| Crystal | Space group | Case | Method | Remark | Result | measured |
|---|---|---|---|---|---|---|
| Pt4Pd3Al | C2/m, #12 | indium substituting for aluminum (In_Al), site fraction 1/4 | PBEsol | - | density of states within about 0.4 eV of the Fermi level 0.978 states/eV per atom | - |
| CaAl2Te4(100) surface | P4/nbm, #125 | 4.0 Å thick film | HSE06 | - | theoretical band gap 2.83 eV | - |
| BaNi2Si | R-3m, #166 | - | r2SCAN+rVV10 | - | density of states within about 0.2 eV of the Fermi level 0.680 states/eV per atom; mean Fermi velocity 4.319 10⁵ m/s | - |
| HfNbWC3 | P3m1, #156 | titanium substituting for hafnium (Ti_Hf), site fraction 1/4 | r2SCAN+D3(BJ)-ATM | doubtful: the cells may differ in a second way, such as a distortion that only some of them made, so their differences needn't come from the stated change | substitution energy -0.14 eV | - |
| ordered BeSe0.5Te0.5 | I-42d, #122 | bismuth substituting for tellurium (Bi_Te), site fraction 1/16 | r2SCAN | - | lattice constant a 5.431 Å; lattice constant c 10.77 Å; mean distance from the doped site to its 4 nearest neighbours 2.500 Å; change in volume per atom 0.328 % | - |
| β-gallium(II) sulfide | - | aluminum substituting for gallium (Al_Ga), site fraction 1/16 | r2SCAN+rVV10 | - | substitution energy -0.55 eV | - |
| YSc2GaN4 | Pm, #6 | magnesium substituting for scandium (Mg_Sc) (site 2 of 2), site fraction 1/8 | LDA | doubtful: it includes the strain energy of another functional's geometry | substitution energy 3.85 eV | - |
| germanium carbide (GeC) | P2/m, #10 | - | HISS | - | theoretical band gap 0.62 eV | - |
| ordered BAl1.5In1.5Sb2As2 | C2, #5 | - | r2SCAN | - | density 5.086 g/cm³; mean distance to the nearest neighbour 2.375 Å; lattice constant a 11.64 Å; lattice constant b 11.82 Å; lattice constant c 8.188 Å; β of the conventional cell 134.3 ° | - |
| TaRu2 | I41/amd | (001) surface, 6.0 Å film | BEEF-vdW | - | density of states within about 0.2 eV of the Fermi level 1.046 states/eV per atom | - |
| Mg3Zn4O7 | C2, #5 | nitrogen substituting for oxygen (N_O) (site 3 of 4), site fraction 1/14 | r2SCAN | - | substitution energy 5.33 eV | - |
| TiSi2C3 | P3m1, #156 | - | PBEsol | - | bulk modulus 200 GPa | - |
| Na3Ag2AuC6 | C2/m, #12 | - | HSE06 | - | elastic Debye temperature 278.0 K | - |
| LaScAs2Te2 | Pmn2_1, #31 | - | HSE06 | - | formation energy -1.31 eV per atom | - |
| CrGeO4(110) surface | I4_1md, #109 | 4.4 Å thick film | r2SCAN | - | magnetic moment 0.33 μB per atom | - |
| LaRuSi2(010) surface | P2_1/m, #11 | 10.2 Å thick film | HISS+SOC | - | work function 3.67 eV | - |
| LaIrRhSb2 | P4/nmm, #129 | neutral antimony vacancy (V_Sb) (4-fold site), calculated in a cell of 30 atoms | PBEsol | - | density of states within about 0.4 eV of the Fermi level 0.673 states/eV per atom | - |
| Y6CuSe3S2 | C2/m, #12 | - | r2SCAN | - | volume 23.0 Å³ per atom | - |
| Ta7Rh6(10-11) surface | R-3m, #166 | 13.3 Å thick film | HSE06 | doubtful: it includes the strain energy of another functional's geometry | surface energy 2.85 J/m² | - |
| ScRhAu2 | P4/mmm, #123 | neutral scandium vacancy (V_Sc), calculated in a cell of 32 atoms | r2SCAN | - | mean outward shift of the defect site's first shell of neighbours -0.036 Å; largest shift of a host atom 0.086 Å | - |
| cobalt phosphoselenide (CoPSe) | P2_13, #198 | (001)-oriented surface, 5.5 Å thick film | r2SCAN+rVV10 | - | surface energy 0.78 J/m² | - |
| Sc2Pd | Fd-3m | Ag substituting for Pd, 1 in 8 | LDA | - | theoretical gap between filled and empty levels 0.000 eV | - |
| CdS | R3m | (11-20) surface, 8.2 Å film | HSE12s | - | theoretical smallest direct gap 2.856 eV | bulk CdS (wurtzite, P63mc): band gap = 2.42 eV (at Γ) |
| ordered HfSn0.5Ge0.5O4 | P2/m, #10 | neutral oxygen vacancy (V_O) (next to 1 Ge and 2 Hf), calculated in a cell of 24 atoms | r2SCAN | - | mean outward shift of the defect site's first shell of neighbours -0.015 Å; largest shift of a host atom 0.253 Å | - |